Compound & Symmetry & System & Method & Remark & Result \\
\hline
CSi$_{7}$ & P$\bar{4}$m2, no. 115 & P substituting for C, 1 in 4 & DFT (PBEsol) & - & density of electronic states g(E) within roughly 0.4 eV on either side of the Fermi level 0.113 states/eV per atom \\
L12 MnNi$_{3}$ & - & Fe substituting for Mn, 1 in 8 & DFT (PBEsol) & - & density of electronic states g(E) within roughly 0.4 eV on either side of the Fermi level 0.994 states/eV per atom; near-E$_{F}$ spin polarization -3.01 %; net μ$_{spin}$ per cell 39.65 μB; highest spin moment of any atom 3.266 μB \\
HfTa$_{2}$C$_{3}$ & I4/mmm, no. 139 & - & DFT (PBE) & - & density of electronic states g(E) within roughly 0.4 eV on either side of the Fermi level 0.288 states/eV per atom \\
AuInGa & F$\bar{4}$3m, no. 216 & neutral vacancy on the In sublattice, 24-atom cell & DFT (PBEsol) & doubtful & density of electronic states g(E) within roughly 0.4 eV on either side of the Fermi level 0.369 states/eV per atom \\
W$_{4}$MoC$_{5}$ & Cm, no. 8 & neutral vacancy on the C sublattice (site 5 of 5), 30-atom cell & DFT (r2SCAN) & - & density of electronic states g(E) within roughly 0.4 eV on either side of the Fermi level 0.229 states/eV per atom \\
W$_{2}$Ti$_{2}$C$_{3}$Si & P$\bar{3}$m1, no. 164 & Nb substituting for W (6-fold site), 8.33% Nb & DFT (PBE) & - & density of electronic states g(E) within roughly 0.4 eV on either side of the Fermi level 0.394 states/eV per atom \\
CuZnO2 & P3m1 & - & DFT (PBEsol) & - & density of electronic states g(E) within roughly 0.4 eV on either side of the Fermi level 0.699 states/eV per atom \\
Fe2Co4InAl & R-3m & - & DFT (r2SCAN) & doubtful: the average over energy may be far from the value at the Fermi level itself, and can even change the other way & density of electronic states g(E) within roughly 0.4 eV on either side of the Fermi level 0.375 states/eV per atom; near-E$_{F}$ spin polarization -7.24 % \\
alpha-WSi$_{2}$ & - & neutral H interstitial, 27-atom cell & DFT (PBE) & - & density of electronic states g(E) within roughly 0.4 eV on either side of the Fermi level 0.151 states/eV per atom \\
MgCuSb & I-4m2 & under -1.5% of biaxial strain in the (001) plane & DFT (PBE) & - & density of electronic states g(E) within roughly 0.4 eV on either side of the Fermi level 0.135 states/eV per atom \\
MoTaS$_{2}$Se$_{2}$ & P$\bar{6}$m2, no. 187 & neutral Se antisite on the S site, 24-atom cell & DFT (PBE) & doubtful & density of electronic states g(E) within roughly 0.4 eV on either side of the Fermi level 0.374 states/eV per atom \\
Si$_{3}$C & Imm2, no. 44 & - & DFT (r2SCAN) & - & density of electronic states g(E) within roughly 0.4 eV on either side of the Fermi level 0.101 states/eV per atom \\
NbW$_{2}$MoSe$_{8}$ & P3m1, no. 156 & P substituting for Se (site 4 of 8), 1 in 24 & GFN1-xTB (tight binding) & - & density of electronic states g(E) within roughly 0.4 eV on either side of the Fermi level 0.401 states/eV per atom \\
Pt$_{4}$CuAl$_{10}$ & I4/mmm, no. 139 & neutral vacancy on the Al sublattice (site 2 of 3), 30-atom cell & DFT (PBE) & - & density of electronic states g(E) within roughly 0.4 eV on either side of the Fermi level 0.396 states/eV per atom \\
fcc Pd & - & substitutional Ag dopant, 1 in 27 & DFT (r2SCAN) & doubtful & density of electronic states g(E) within roughly 0.4 eV on either side of the Fermi level 1.497 states/eV per atom \\
Mn2NH & R-3m & neutral N vacancy, 28-atom cell & DFT (PBE) & - & density of electronic states g(E) within roughly 0.4 eV on either side of the Fermi level 0.658 states/eV per atom; near-E$_{F}$ spin polarization -5.47 %; net μ$_{spin}$ per cell 27.29 μB; highest spin moment of any atom 1.806 μB \\
Ti2ZnSi & Pmmm & - & DFT (PBEsol) & - & density of electronic states g(E) within roughly 0.4 eV on either side of the Fermi level 0.759 states/eV per atom \\
CoPtCu & P3m1 & Ru substituting for Co, 25% Ru & rSCAN & - & density of electronic states g(E) within roughly 0.4 eV on either side of the Fermi level 0.720 states/eV per atom; near-E$_{F}$ spin polarization -46.62 %; net μ$_{spin}$ per cell 8.229 μB; highest spin moment of any atom 2.040 μB \\
HfMoN$_{2}$ & P$\bar{6}$m2, no. 187 & C substituting for N, 12.5% C & DFT (PBE) & - & density of electronic states g(E) within roughly 0.4 eV on either side of the Fermi level 0.543 states/eV per atom \\
MgY$_{2}$Ge$_{2}$ & P4/mbm, no. 127 & La substituting for Y, 1 in 12 & DFT (PBEsol) & - & density of electronic states g(E) within roughly 0.4 eV on either side of the Fermi level 0.332 states/eV per atom \\
NiSi & Pmmn, no. 59 & Al substituting for Si, 25% Al & DFT (PBE) & - & density of electronic states g(E) within roughly 0.4 eV on either side of the Fermi level 0.213 states/eV per atom \\
RuCo$_{2}$NiSi$_{8}$ & P4/mmm, no. 123 & Au substituting for Co, 1 in 4 & DFT-LDA & - & density of electronic states g(E) within roughly 0.4 eV on either side of the Fermi level 0.295 states/eV per atom \\
ZnNi$_{2}$O$_{4}$ & Fd$\bar{3}$m, no. 227 & - & DFT (PBEsol) & - & density of electronic states g(E) within roughly 0.4 eV on either side of the Fermi level 0.534 states/eV per atom; near-E$_{F}$ spin polarization 83.32 %; highest spin moment of any atom 0.758 μB \\
W$_{2}$AuAl$_{5}$ & P4/mmm, no. 123 & Zn substituting for Au, 1 in 4 & DFT (PBEsol) & - & density of electronic states g(E) within roughly 0.4 eV on either side of the Fermi level 0.270 states/eV per atom \\
HfSeTe & - & Sb substituting for Se in a sheet, 14.3% Sb & DFT-LDA & - & density of electronic states g(E) within roughly 0.4 eV on either side of the Fermi level 0.221 states/eV per atom \\
HfZr$_{4}$N$_{5}$ & R$\bar{3}$m, no. 166 & - & DFT (PBEsol) & - & density of electronic states g(E) within roughly 0.4 eV on either side of the Fermi level 0.316 states/eV per atom \\
FeGa & Pm-3m & - & DFT (PBEsol) & - & density of electronic states g(E) within roughly 0.4 eV on either side of the Fermi level 1.111 states/eV per atom; near-E$_{F}$ spin polarization -59.21 %; highest spin moment of any atom 0.713 μB \\
Nb4Se7Te & P3m1 & Ta substituting for Nb (site 4 of 4), 1 in 12 & PBE+D3(BJ) & doubtful & density of electronic states g(E) within roughly 0.4 eV on either side of the Fermi level 0.732 states/eV per atom \\
Hf$_{5}$Ga$_{3}$ & P6$_{3}$/mcm, no. 193 & - & optB88-vdW & - & density of electronic states g(E) within roughly 0.4 eV on either side of the Fermi level 0.678 states/eV per atom \\
GeSi7 & R3 & - & DFT (PBE) & - & density of electronic states g(E) within roughly 0.4 eV on either side of the Fermi level 0.119 states/eV per atom \\
ScTaPb2Ge2 & C2 & - & DFT-LDA & - & density of electronic states g(E) within roughly 0.4 eV on either side of the Fermi level 0.487 states/eV per atom \\
W$_{3}$Mo & Cmmm, no. 65 & Zr substituting for W (site 4 of 4), 4.17% Zr & DFT (PBEsol) & - & density of electronic states g(E) within roughly 0.4 eV on either side of the Fermi level 0.476 states/eV per atom \\